{"compound": "ordered Mg0.5Hg0.5S", "space_group": "R-3m", "system": "at 6 GPa", "method": "GW (G0W0@r²SCAN)", "calculated Eg (direct) [eV]": 3.123}
{"compound": "AuInTe2", "space_group": "P1", "system": "+1.6% biaxial strain in the (001) plane", "method": "DSH", "calculated Eg (direct) [eV]": 1.596}